compound	symmetry	case	method	remark	maximum zone-center phonon frequency (no LO-TO splitting) [cm-1]
orthorhombic BaCaZnTe3	Cmcm	-	PET-OMat-S (machine-learned potential)	without LO-TO splitting	191
orthorhombic ordered Nb0.5Ta0.5W2	Cmmm	-	PET-OMAD-S (machine-learned potential)	without LO-TO splitting	223
orthorhombic ordered Mg0.25Hg0.75S0.5Te0.5	Amm2	cell parameters taken from CdHg3S2Te2	r2SCAN meta-GGA	without LO-TO splitting	294
cubic CsNa2As	Fm-3m	-	DFT (PBEsol)	without LO-TO splitting	136